| crystal | symmetry | case | theory | remark | average DOS within approximately ±0.2 eV of the Fermi level [states/eV per atom] |
|---|---|---|---|---|---|
| CoCuSn2 | P-3m1 | (10-10) surface, 3.4 Å film | r²SCAN | doubtful | 0.991 |